First-principles data

Task: estimate the GW (G0W0 from HSE06) result for Li2BaSiO4 [No. 121] (+1% (100) biaxial strain).
Answer: calculated E_g 7.40 eV

Task: estimate the optB86b-vdW result for TiGe2 [No. 62] (remark: doubtful: the cells may differ in a second way, such as a distortion that only some of them made, so their differences needn't come from the stated change).
Answer: electronic DOS in a window of about ±0.4 eV centered on the Fermi energy 0.368 states/eV per atom

Task: estimate the HSE06 result for Zr4CoSi4 [No. 12] (remark: doubtful: it includes the strain energy of another functional's geometry).
Answer: enthalpy of formation -0.93 eV atom⁻¹

Q: What does LDA give for ZrMoWO8 [No. 8] (under an applied pressure of 6 GPa)?
A: The V/N is 12.1 Å³/atom.

Q: What does rev-vdW-DF2 give for VS2 [No. 187] (using the MoS2 cell parameters)?
A: The reflectance at 589 nm is 41.89 %, the n(589 nm) is 3.363, the absorption index k at 589 nm is 2.028, the n(193 nm) is 1.138 and the absorption index k at 193 nm is 1.598.

Q: What does SCAN give for Ti2WSi3C6 [P3m1]?
A: The electronic DOS in a window of about ±0.4 eV centered on the Fermi energy is 0.209 states/eV per atom.

Q: What does GGA-PBEsol give for USn3 [No. 123] ((110)-plane biaxial strain: +4.5%, cell clamped out of plane)?
A: The electronic DOS in a window of about ±0.4 eV centered on the Fermi energy is 1.768 states/eV per atom, the max. atomic spin moment m_s is 2.125 μ_B, the energy difference ΔE with respect to the unstrained lattice is 51.37 meV/atom and the mean in-plane stress σ_∥ (positive = tensile) is 6.758 GPa.

Task: estimate the r²SCAN result for TiSeS4 [P2/m] (-2.4% biaxial strain in the (100) plane).
Answer: energy at which optical absorption first reaches 10 per micrometre 1.139 eV, reflectance at 589 nm 32.64 %, n(589 nm) 2.751, absorption index k at 589 nm 1.505, n(193 nm) 1.010 and absorption index k at 193 nm 2.219

Q: What does HSE06 give for Ta8Ni3Pt [No. 72] (remark: doubtful: it includes the strain energy of another functional's geometry)?
A: The relative energy vs. P422 ordering is -2.617 meV/atom.

Task: estimate the PET-OMat-S (machine-learned potential) result for NaMg2AlSeS3 [No. 8] (-2% (010) biaxial strain).
Answer: V/N 23.7 Å³/atom

Task: estimate the GGA-PBEsol result for ZnS [P63mc] (at 5 GPa).
Answer: calculated direct band gap 2.338 eV
In experiments on ZnS (β, zincblende, F-43m) at ambient pressure, the band gap is 3.84 eV.

Task: estimate the r²SCAN result for CoRuAg16 [No. 12].
Answer: calculated E_g 0.00 eV

Q: What does LDA give for ordered Mg0.5Cd0.5S [No. 156] (remark: doubtful: it includes the strain energy of another functional's geometry)?
A: The relative energy vs. Pmc21 ordering is 2.136 meV/atom.

Task: estimate the GAM result for Ga2AlN2P [No. 44].
Answer: CBM effective mass 0.17 m0

Task: estimate the GGA-PBEsol result for CaZrSeO6 [P312] (+0.8% biaxial strain in the (11-20) plane).
Answer: CBM effective mass 0.55 m0

Task: estimate the GGA-PBEsol result for MgHgGe2P4 [No. 82].
Answer: C13 57.40 GPa, C33 93.68 GPa, C44 45.60 GPa, Poisson's ratio from the Hill-averaged bulk and shear moduli 0.296, longitudinal wave velocity of the polycrystalline aggregate 5.016 km/s and S-wave velocity of the polycrystalline material 2.701 km/s